DFT results

crystal & system & functional & remark & overall reaction energy per atom removed [eV] \\
\hline
α-AlF3(11-20) & reaction Al* + 3 F* + 3 HBr(g) → Al vacancy + AlBr3(g) + 3 HF(g) at a top Al atom (originally bonded to 5 F), 1.39 nm² cell & rev-vdW-DF2//r2SCAN+rVV10 & r2SCAN+rVV10 missed its lab check on which materials etch & 4.25 \\
GaF₃ in the amorphous phase & reaction Ga* + 3 F* + H(Me2amd)(g) → Ga vacancy + GaF2(Me2amd)(g) + HF(g) (Me2amd = N,N'-dimethylacetamidinate) at a top Ga atom (originally bonded to 5 F), 1.39 nm² cell & RPBE//r2SCAN+rVV10 & r2SCAN+rVV10 missed its lab check on which materials etch; one site of one small amorphous model & 1.18 \\
fluorinated monoclinic HfO2(-111), with 18.3 F per nm² & reaction Hf* + 4 F* + Ga(NMe2)3(g) → Hf vacancy + HfF3(NMe2)(g) + GaF(NMe2)2(g) at a top Hf atom (originally bonded to 6 F; already out on the surface, 6.3 Å from its lattice site), in a rebuilt form of the surface, 1.31 nm² cell & ωB97M-V//r2SCAN+rVV10 & r2SCAN+rVV10 missed its lab check on which materials etch; the surface has many rebuilt forms, and lower ones may exist; the surface is metastable, as it has a lower form & 2.99 \\